DFT results

With transition-state theory on RPBE with r2SCAN+rVV10's prefactor, we obtain for a single Mo adatom on the Cu(111) surface whose outermost layer is one-quarter Al (remark: not checked against measurements; the added element's arrangement is assumed; only a scale, as the barrier is under 3 kT) a rate per path of hopping in the easiest direction (25 °C) of 1.7e+11 s⁻¹, a rate per path of hopping in the easiest direction (100 °C) of 2.5e+11 s⁻¹, a rate per path of hopping in the easiest direction (250 °C) of 4e+11 s⁻¹ and a rate per path of hopping in the easiest direction (400 °C) of 5.2e+11 s⁻¹.
Calculations on one Cu adatom on the Co(0001) surface biaxially compressed by 1.5% with transition-state theory on r2SCAN+rVV10 with RPBE's prefactor (remark: not checked against measurements; only a scale, as the barrier is under 3 kT) yield a rate per path of hopping in the easiest direction (25 °C) of 1.8e+11 s⁻¹, a rate per path of hopping in the easiest direction (100 °C) of 2.8e+11 s⁻¹, a rate per path of hopping in the easiest direction (250 °C) of 4.6e+11 s⁻¹ and a rate per path of hopping in the easiest direction (400 °C) of 6.1e+11 s⁻¹.
Calculations on a single Cu adatom on the W(110) surface whose outermost layer is one-quarter Bi with transition-state theory on r2SCAN+rVV10 (remark: not checked against measurements; the adatom is metastable, as it's lower once it enters or rearranges the surface; the added element's arrangement is assumed) yield a rate per path of hopping in the easiest direction (25 °C) of 0.018 s⁻¹, a rate per path of hopping in the easiest direction (100 °C) of 15 s⁻¹, a rate per path of hopping in the easiest direction (250 °C) of 32000 s⁻¹ and a rate per path of hopping in the easiest direction (400 °C) of 2.3e+06 s⁻¹.
Calculations on a single Cu adatom on Ru(0001) with Mg in a quarter of its top layer with transition-state theory on r2SCAN+rVV10 with PBEsol's prefactor (remark: not checked against measurements; the slab's magnetism may be an artefact; the added element's arrangement is assumed) yield a rate per path of hopping in the easiest direction (25 °C) of 20 s⁻¹, a rate per path of hopping in the easiest direction (100 °C) of 3500 s⁻¹, a rate per path of hopping in the easiest direction (250 °C) of 1.3e+06 s⁻¹ and a rate per path of hopping in the easiest direction (400 °C) of 3.3e+07 s⁻¹.
Calculations on a single Ru adatom on two layers of pseudomorphic Ta on Mo(110) with transition-state theory on RPBE with r2SCAN+rVV10's prefactor (remark: not checked against measurements; the added element's arrangement is assumed) yield a rate per path of hopping in the easiest direction (25 °C) of 94 s⁻¹, a rate per path of hopping in the easiest direction (100 °C) of 11000 s⁻¹, a rate per path of hopping in the easiest direction (250 °C) of 2.5e+06 s⁻¹ and a rate per path of hopping in the easiest direction (400 °C) of 5e+07 s⁻¹.
Calculations on a single Cu adatom on two layers of pseudomorphic Rh on Ir(111) with transition-state theory on RPBE with PBEsol's prefactor (remark: not checked against measurements; the added element's arrangement is assumed; only a scale, as the barrier is under 3 kT) yield a rate per path of hopping in the easiest direction (250 °C) of 2.1e+11 s⁻¹ and a rate per path of hopping in the easiest direction (400 °C) of 3.5e+11 s⁻¹.
With transition-state theory on r2SCAN+rVV10 with RPBE's prefactor, we obtain for a titanium adatom on nickel (111) (remark: this method missed its lab check on barriers) a rate per path of hopping in the easiest direction (25 °C) of 3e+10 s⁻¹ and a rate per path of hopping in the easiest direction (100 °C) of 7.6e+10 s⁻¹.
With transition-state theory on PBEsol with r2SCAN+rVV10's prefactor, we obtain for a single adatom of Mo on the Ta(110) substrate capped with one pseudomorphic Nb layer (remark: not checked against measurements; the added element's arrangement is assumed) a rate per path of hopping in the easiest direction (25 °C) of 79000 s⁻¹, a rate per path of hopping in the easiest direction (100 °C) of 2.4e+06 s⁻¹, a rate per path of hopping in the easiest direction (250 °C) of 1.2e+08 s⁻¹ and a rate per path of hopping in the easiest direction (400 °C) of 1e+09 s⁻¹.